First-principles data

## cubic yttrium oxide, defect pair of substitutional hafnium on the yttrium site and an oxygen interstitial, charge 0, spin 1/2, on the Y site with 6 O at a mean 2.28 Å, about C1 symmetry, nucleus: Y with 7 O at 2.23 to 2.52 Å, 2.52 Å from the atom with the most spin
HSE06 results
remark: this charge is never the stable one; the isotropic part lacks core polarization
principal ⁸⁹Y hyperfine value (smallest in size): 0.88 MHz
principal ⁸⁹Y hyperfine value (middle in size): 0.92 MHz
principal ⁸⁹Y hyperfine value (largest in size): -3.35 MHz